Calculated properties

We ran hybrid DFT (HSE06) on Cd2Zn4S2Te3Se (C2) and found that its formation energy referenced to the C222 phases of CdZn₂STe₂ and CdZn₂SSe₂ is 8.421 meV/atom.